With WC, we obtain for RhCu<sub>2</sub>Al (space group F-43m) a computed E<sub>g</sub> of 0.00 eV.
With DFT (LDA), we obtain for WVS₂Se₂ (space group #156) (remark: doubtful: it includes the strain energy of another functional's geometry) a formation energy of -0.84 eV per atom.
Calculations on Sn3SiO8 (space group Immm) with rigid-ion Morse (force field) (remark: without LO-TO splitting) yield a highest optical phonon frequency at Γ of 932 cm⁻¹.
With optB88-vdW, we obtain for LiLaOS (space group P4/nmm) a mean atomic volume of 17.8 Å³/atom.
Calculations on Mg<sub>2</sub>BeS<sub>3</sub> (space group Cc) with SCAN0 yield a computed E<sub>g</sub> of 5.37 eV.
With rSCAN, we obtain for CsRbNa<sub>2</sub>Se<sub>2</sub> (space group P4mm) (remark: doubtful: it includes the strain energy of another functional's geometry) a formation energy of -1.27 eV per atom.
Calculations on CdGePAs (space group I2<sub>1</sub>2<sub>1</sub>2<sub>1</sub>) with DFT (r2SCAN) yield a θ<sub>D</sub> from elastic constants of 302.0 K.
With MACE-MPA-0 (machine-learned potential), we obtain for Na2Sn2O5 (space group C2/m) a lowest zone-center optical phonon frequency (negative if imaginary) of -75.89 cm⁻¹.
Calculations on BaMg<sub>3</sub>C<sub>4</sub>N<sub>8</sub> (space group R-3m) with revTPSS yield a reciprocal of the direction-averaged inverse hole effective mass of 0.916 mₑ.
Calculations on TaCuPtPd (space group I-4m2) with DFT (r2SCAN) yield a density ρ of 15.42 g cm⁻³, an average distance from each atom to its closest neighbor of 2.709 Å, an a-axis lattice constant of 3.831 Å, a c of 8.013 Å and a ⟨d<sub>NN</sub>⟩ (Cu site, 12-fold coordination) of 2.751 Å.
Calculations on Y2CoPtC (space group P4/mmm) with optB88-vdW yield an average DOS within approximately ±0.2 eV of the Fermi level of 0.475 states/eV per atom.
With hybrid DFT (HSE06), we obtain for Ga<sub>2</sub>AlAsSeS<sub>2</sub> (space group Cm) a largest normal-mode wavenumber at the simulation cell's Brillouin-zone center of 437.3 cm⁻¹ and a formation energy referenced to the Cm phases of Ga<sub>2</sub>AlAsSe<sub>3</sub> and Ga<sub>2</sub>AlAsS<sub>3</sub> of 12.23 meV/atom.
With DFT (PBEsol), we obtain for KScSe2 (space group R-3m) a computed direct band gap of 1.931 eV.
Calculations on Hf<sub>2</sub>Zr<sub>4</sub>TiVN<sub>4</sub> (space group Imm2) with DFT (r2SCAN) yield a density ρ of 8.239 g cm⁻³, an average distance from each atom to its closest neighbor of 2.153 Å, an a-axis lattice constant of 6.404 Å, a lattice constant b of 7.695 Å, a c of 7.171 Å and an avg. distance from Ti to its 3 NNs of 2.095 Å.
With HSE06+D3, we obtain for Li2TeBr6 (space group R-3) a computed E<sub>g</sub> of 3.34 eV.
With PBEsol+D3(BJ), we obtain for CsSnFBr<sub>2</sub> (space group P2<sub>1</sub>/m) a lowest zone-center optical phonon frequency (negative if imaginary) of 34.48 cm⁻¹.